{"compound": "Al3SbAs2", "space_group": "P3m1, No. 156", "system": "(11-20) surface, 8.3 Å film", "method": "PBEsol", "calculated smallest direct gap [eV]": 1.155}